## atomic O adsorbed on Ru(0001) precovered with 1.9 (MeCp) per nm², 1.59 nm² cell
RPBE//rev-vdW-DF2 results
remark: the same calculation in rev-vdW-DF2 missed its lab check on clean surfaces
formation energy relative to H2O(g) and H2(g): -0.15 eV

## indium gallium oxide (amorphous, 2 In per 1 Ga), O atom (bonded to 3 In and 1 Ga; 3.57 Å from the defect) at an O vacancy (charge +2; the missing O was bonded to 3 In; nearest metals In at 1.8 Å, In at 2.1 Å, In at 2.5 Å, In at 3.3 Å and Ga at 3.3 Å)
LAK on r2SCAN geometries results
remark: such values missed their lab check; a learned potential made the glass; includes a lasting rearrangement of the glass
¹⁷O quadrupole coupling constant (C_Q): 0.92 MHz

## amorphous InGaZnO4 with a surface OH density of 6.9 nm⁻², band of the bend of OH bonded to Ga and In (the highest in wavenumber of 4 such; one mode per cell) at the reacting site before the step O-SiH2(NEt2)* + H2O → O-SiH2(OH)* + HNEt2 (earlier: SiH2(NEt2)2 binds at O-H and loses NEt2 as HNEt2), supercell cross-section 1.2 nm²
rev-vdW-DF2 results
remark: such values missed their lab check in r2SCAN+rVV10; one small patch, and a learned potential made the glass
harm. freq.: 1140 1/cm

## surface reaction MoCl4_ads → MoCl3_ads + Cl_ads on Mo(321) with 5.4 × 10¹⁴ cm⁻² of preadsorbed Si, cell cross-section 1.11 nm^2
r2SCAN+rVV10//rev-vdW-DF2 results
remark: the same calculation in rev-vdW-DF2 missed its lab check on clean surfaces' barriers
ETS relative to the gas-phase reactant: -3.69 eV
ΔEa,app (covered − clean), with gas-phase reference states: 2.47 eV

## a-In–Ga–Zn–O with cation ratio In:Ga:Zn = 1:4:1, O atom (bonded to 3 Ga; 2.73 Å from the defect) at an O vacancy (charge 0; the missing O was bonded to 3 Ga; nearest metals Ga at 1.4 Å, Ga at 1.7 Å, Ga at 2.0 Å, Ga at 3.3 Å and Ga at 3.7 Å)
LAK on r2SCAN geometries results
remark: such values missed their lab check; a learned potential made the glass; includes a lasting rearrangement of the glass
¹⁷O quadrupole coupling constant (C_Q): 6.74 MHz

## SrTiO3–CaTiO3 perovskite superlattice with (001) orientation, 1/3 period, free-standing, orthorhombic Pmc2_1, apc ≤ bpc
PBEsol on r2SCAN+rVV10 geometries results
remark: not checked against measurements
average BEC of Ti along a: 6.87 e
average Born dynamical charge of Ti along b: 6.87 e
mean Z*cc(Ti): 6.99 e
average BEC of O along a: -3.12 e
average Born dynamical charge of O along b: -3.12 e
mean Z*cc(O): -3.15 e

## TaN [Fm-3m], free-standing 1.14 nm thick (111) film, atomic layers: 9, termination: Ta on both faces
PBEsol on rescaled r2SCAN geometries results
density of states at the Fermi level: 0.433 states/(eV atom)

## diamond cubic Si [Fd-3m], Au on Si's site next to interstitial vanadium (V, which isn't a vacancy), charge +2, spin 1, about C2v symmetry, nucleus: Si with 4 Si at 2.34 to 2.42 Å and 1 V at 2.47 Å, 2.47 Å from the atom with the most spin, mean of 2 alike
PBEsol on HSE06 geometries results
N↑ − N↓ in the atom's Voronoi cell: 0.046 electrons

## a-In–Ga–Zn–O with cation ratio In:Ga:Zn = 3:2:1, O atom (bonded to 2 In and 2 Zn; 3.32 Å from the defect) at interstitial H (charge -1; as H on metal; nearest metals In at 1.8 Å, In at 1.9 Å, Zn at 3.0 Å, In at 3.2 Å and Ga at 3.2 Å)
r2SCAN meta-GGA results
remark: such values missed their lab check; a learned potential made the glass; usually not the lowest form at this charge; includes a lasting rearrangement of the glass
¹⁷O quadrupole coupling constant (C_Q): -2.53 MHz
η (EFG): 0.84

## a-In–Ga–Zn–O with cation ratio In:Ga:Zn = 5:1:3, O atom (bonded to 4 In; 3.47 Å from the defect) at an O vacancy with one H 2.5 Å away (charge -1; as H on metal; the missing O was bonded to 3 In and 1 Zn; the metals nearest to the vacant site are In at 1.6 Å, In at 1.8 Å, Zn at 2.7 Å, In at 2.7 Å and In at 3.3 Å)
r2SCAN meta-GGA results
remark: not checked against measurements; a learned potential made the glass; metals trap two of the electrons, and in HSE06 such forms are almost never as stable as charge +1; without the cell's charged background, about 0.2 eV higher per unit of positive charge; with the core hole its sign may differ
O 1s binding energy shift in the initial-state approximation, relative to the O mean in the pristine film: -0.58 eV
initial-state O 1s core-level binding energy shift relative to the same atom in the defect-free structure: 0.03 eV

## a single Ir adatom on monolayer 1T-HfSe2
DFT (PBEsol) results
remark: the same calculation in r2SCAN+rVV10 missed its lab check on metal adatoms
adatom adsorption energy, E_ads = E(slab+atom) − E(slab) − E(atom): -6.280 eV

## WN [Pm-3m], point defect Cd_N
PBEsol on r2SCAN geometries results
remark: not checked against measurements
solution energy of Cd relative to bulk Cd and N2: 5.54 eV

## hexagonal BN, N_B-Be_B pair, at the measured lattice, charge 0, spin 1/2, about Cs symmetry, nucleus: N with 3 B at 1.43 to 1.44 Å, 2.89 Å from the atom with the most spin
HSE06 hybrid DFT results
remark: the sign means little, as η is near 1
¹⁴N nuclear quadrupole coupling constant: -0.20 MHz
quadrupole asymmetry parameter: 0.95

## reaction CH3* → CH2* + H* on Si-terminated MnP-type RhSi(011) (axes b < a < c) precovered with 8.8 CH3 per nm², cell cross-section 1.58 nm^2
r2SCAN+rVV10//rev-vdW-DF2 results
remark: the same calculation in rev-vdW-DF2 missed its lab check on clean surfaces' barriers; the layer has a lower arrangement that the search missed; counts from the reactant's rearranged layer; the search may have missed a lower arrangement of the layer
ΔEa,app (covered − clean), with gas-phase reference states: 0.75 eV

## F-terminated m-ZrO2(-111) (18.0 F nm⁻²), reaction Zr* + 4 F* + 3 HBr(g) → Zr vacancy + ZrFBr3(g) + 3 HF(g) at a top Zr atom (originally bonded to 6 F; already out on the surface, 6.4 Å from its lattice site), surface: rebuilt, cell area: 1.33 nm²
rev-vdW-DF2//r2SCAN+rVV10 results
remark: r2SCAN+rVV10 missed its lab check on which materials etch; the surface has many rebuilt forms, and lower ones may exist; the surface is metastable, as it has a lower form
overall reaction energy per atom removed: 2.67 eV

## Na-substituted ZnSe (F-43m, 1.56% Na occupancy on the Zn site, 3.4×10²⁰ cm⁻³), periodically repeated neutral dopants, lattice constants fixed at the undoped r2SCAN values, no SOC
r2SCAN meta-GGA results
remark: not checked against measurements
doping-induced shift of the lowest VBM-derived level: -0.265 eV
spectral weight of the lowest sublevel of the split valence band edge: 8 %
change in energy with doping of the next-to-lowest level arising from valence band edge splitting: 0.053 eV
SW of the 2nd-lowest VBM sublevel: 90 %

## wurtzite ZnO [P63mc], Ag on Zn's site next to Si on Zn's site, charge +2, spin 1/2, about C1 symmetry, nucleus: O with 3 Zn at 1.95 to 1.98 Å and 1 Ag at 2.06 Å, 2.06 Å from the atom with the most spin
HSE06 hybrid DFT results
¹⁷O isotropic hyperfine coupling constant: -21.1 MHz
anisotropic part b of the ¹⁷O hyperfine interaction (A∥ = a_iso + 2b): -25.7 MHz
¹⁷O nuclear quadrupole coupling e²Qq/h: -2.47 MHz
quadrupole asymmetry parameter: 0.25
N↑ − N↓ in the atom's Voronoi cell: 0.152 electrons
s contribution to the site's PAW-sphere spin magnetisation: 0.004 electrons

## reaction Ni(iPr-dad)2* → Ni(iPr-dad)* + iPr-dad* on Ni/Si-terminated NiSi(111) precovered with 3.9 I per nm², 1.54 nm² cell, iPr-dad: 1,4-diisopropyl-1,4-diazabutadiene
r2SCAN+rVV10//rev-vdW-DF2 results
remark: the same calculation in rev-vdW-DF2 missed its lab check on clean surfaces' barriers; a lower path may have been missed; any barrier to entering the layer is left out
ETS relative to the gas-phase reactant: -0.62 eV

## GaN(10-10), with one NH2 on each top Ga and one H on each top N, after replacing 6.1 NH2 per nm² by Br, 0.99 nm² cell
r2SCAN+rVV10 results
mean Bader charge before modification of surface Ga bonded to 1 Br of the added atoms: 1.69 e
mean atoms-in-molecules (AIM) Bader charge after the modification for surface Ga having 1 added Br in its coordination shell: 1.61 e
pre-modification average Ga–N back-bond distance (bonds that remain unbroken) at surface Ga sites that bind 1 added Br: 1.954 angstrom
average backbond length to N after the modification for surface Ga bound to 1 of the added Br (intact backbonds only): 1.947 angstrom

## substitutional Pt on the Ni site in amorphous Ni50Ta50, site-averaged
r2SCAN meta-GGA results
remark: not checked against measurements; a learned potential made the glass; only 2 sites gave a value; sites were chosen for an easy hop of the host's atom
solute–vacancy binding energy for an adjacent Ni vacancy (positive = attraction): 0.29 eV
vacancy-mediated migration barrier into an adjacent Ni vacancy: 1.79 eV

## clean Cu(100), surface Cu atom (bonded to 8 Cu, and to O of the adsorbate; 0.1 Å above the adsorbate-free surface's top heavy atom; one of 2 alike) beside intact adsorbed acetylacetone (enol), adsorption density 0.99 nm⁻²
RPBE ΔSCF on r2SCAN+rVV10 geometries results
remark: its lab check passed, but had no case like this
BE(Cu 2p3/2) relative to the Fermi edge with single-line experimental calibration: 932.37 eV
binding energy offset of the copper 2p3/2 photoemission peak from the substrate's own peak: -0.44 eV

## surface-hydroxylated (0001) α-Al2O3 (areal density of bridging OH = 15.3 nm⁻²), Al atom (in CH2Al; bonded to C, and to 3 O of the surface) of the adsorbed product of the step O-AlMe2* → O-Al(CH2)* + CH4 (earlier: AlMe3 monomer binds at O-H and loses Me as CH4), adsorption density 0.73 nm⁻²
r2SCAN+rVV10 results
remark: the product may have lower forms
bonded Al–C distance: 1.85 angstrom
minimum Al–O bond distance to the substrate: 1.81 angstrom
Al-O bond length to surface (max): 1.91 angstrom
height h above the top non-H atom of the adsorbate-free slab: 1.2 angstrom

## a-In–Ga–Zn–O with cation ratio In:Ga:Zn = 1:3:6, Zn atom (bonded to 5 O; 2.43 Å from the defect) at interstitial H (charge +1; as a hydroxyl; nearest metals Zn at 2.3 Å, Zn at 2.4 Å, Zn at 2.5 Å, Ga at 2.8 Å and Zn at 2.8 Å)
r2SCAN meta-GGA results
remark: such values missed their lab check; a learned potential made the glass
⁶⁷Zn quadrupole coupling constant (C_Q): -20.4 MHz
η (EFG): 0.46

## initially clean In0.5Ga0.5As(110) after adsorption of 11.0 Cl atoms per nm², 1.46 nm^2 surface supercell
HSE06//r2SCAN+rVV10 results
remark: a rebuilt layer, which a real surface needn't reach; r2SCAN+rVV10 missed its lab check on level shifts; the alloy is an ordered stand-in
slab VBM vs. vacuum: -7.27 eV
LUMO energy of the slab with respect to the vacuum level: -5.74 eV

## BaTiO3–BaSnO3 perovskite superlattice with (001) orientation, 1 and 1 cation planes in turn, stress-free, space group Amm2, pseudocubic axes a ≤ b
PBEsol on r2SCAN+rVV10 geometries results
remark: this method missed its lab check
high-frequency dielectric constant along a: 5.08
ε^∞_bb: 5.08
ε∞ along c: 5.23

## monoclinic HfO2 [P21/c], Sn_Hf-Lu_Hf pair, charge +1, spin 1, about C1 symmetry, nucleus: O with 2 Hf at 2.12 to 2.21 Å and 1 Lu at 2.23 Å, with the most spin
HSE06 hybrid DFT results
¹⁷O principal hyperfine coupling constant (smallest in magnitude): 36.6 MHz
intermediate-magnitude principal value of the ¹⁷O hyperfine tensor: 37.4 MHz
oxygen-17 hyperfine interaction tensor eigenvalue farthest from zero: -141 MHz
core-polarisation term of the isotropic ¹⁷O HFCC: 50.2 MHz

## a-In–Ga–Zn–O with cation ratio In:Ga:Zn = 1:2:1, O atom (bonded to 1 In, 1 Ga and 1 Zn; 2.64 Å from the defect) at interstitial H (charge -1; as a hydroxyl; nearest metals In at 2.5 Å, Zn at 2.6 Å, In at 2.7 Å, In at 2.7 Å and Zn at 2.8 Å)
LAK on r2SCAN geometries results
remark: such values missed their lab check; a learned potential made the glass; it may ionize in a larger cell; metals trap two of the electrons, and in HSE06 such forms are almost never as stable as charge +1; includes a lasting rearrangement of the glass
¹⁷O quadrupole coupling constant (C_Q): 4.42 MHz

## the reaction Ir(EtCp)(CO)2* → Ir(EtCp)(CO)* + CO* on Ir(111) precovered with 7.4 O per nm², 1.61 nm² cell
r2SCAN+rVV10//rev-vdW-DF2 results
remark: the same calculation in rev-vdW-DF2 missed its lab check on clean surfaces' barriers; the saddle has no imaginary mode on a rigid slab
activation energy from the adsorbed reactant: 0.52 eV
ETS relative to the gas-phase reactant: -2.11 eV

## gas-phase ligand exchange YCp3 + Al(CH3)3 → Y(CH3)Cp2 + Al(CH3)2Cp
collision-limit rate theory on PBE0-D3(BJ)//ωB97X-D3(BJ) results
remark: not checked against measurements; no saddle was found, and the real rate may be far lower
log10 of the upper-bound bimolecular rate constant in cm³/(molecule·s) at 100 °C (high-pressure limit): -22.9
log10 of the upper-bound bimolecular rate constant in cm³/(molecule·s) at 200 °C (high-pressure limit): -19.5
log10 of the upper-bound bimolecular rate constant in cm³/(molecule·s) at 300 °C (high-pressure limit): -17.3
log10 of the upper-bound bimolecular rate constant in cm³/(molecule·s) at 400 °C (high-pressure limit): -15.7

## Ni2Al3 [P-3m1], vacancy-assisted zirconium migration, Ni-site species + V_Ni pair, chemical-potential range cut off by elemental precipitation or spontaneous vacancies, stability against other compounds not imposed
r2SCAN meta-GGA results
remark: this method missed its lab check; an upper bound; diffusion in real samples may be far faster
diffusion activation energy at the equilibrium vacancy concentration under Ni-rich conditions: 4.18 eV
diffusion activation energy at the equilibrium vacancy concentration under Al-rich conditions: 2.58 eV

## Si dangling-bond defect of the N_2O≡Si type near the interface of Si2N2O on Si(001), 3.5 Å into the amorphous Si2N2O from interface 1, total charge 0, reaction: Si• + HF → Si-F + H
LC-ωPBE results
remark: one path at one site in one model; an end point may not be fully relaxed; not checked against measurements
reaction energy from isolated reactants to isolated products: -0.75 eV

## initially clean W(110) with 1.2 Cl atoms added per nm², recoil ejection of WCl from the surface, outward-normal kick to the whole WCl group incl. shared ligands, 10 W-W and 2 Cl-W bonds to the surface, W 1.91 Å below the highest atom, 0.85 nm² cell, 0 K, single trajectory at 11.95 eV recoil
r2SCAN molecular dynamics results
outward z-displacement of WCl at time 16.49 fs: 0.520 angstrom
outward z-displacement of WCl at time 34.4 fs: 1.04 angstrom
outward z-displacement of WCl at time 53.82 fs: 1.55 angstrom
outward z-displacement of WCl at time 74.73 fs: 2.03 angstrom
outward z-displacement of WCl at time 100.56 fs: 2.52 angstrom
outward z-displacement of WCl at time 135.76 fs: 3.06 angstrom